DFT results

MACE-MPA-0 (machine-learned potential) gives PbZn$_3$SSe$_3$ in P3m1 (on the lattice of CdZn3SSe3) (remark: without LO-TO splitting) a highest optical phonon frequency at Γ of 302 cm⁻¹.
GGA-PBEsol gives K2SnCl2I4 in C2/m (remark: without LO-TO splitting) a highest optical phonon frequency at Γ of 262 cm⁻¹.
HSE06 predicts that HfNbV$_4$ in F-43m (remark: without LO-TO splitting) has a highest optical phonon frequency at Γ of 242 cm⁻¹.
GGA-PBEsol predicts that CuGaZn in P4/nmm (remark: without LO-TO splitting) has a highest optical phonon frequency at Γ of 231 cm⁻¹.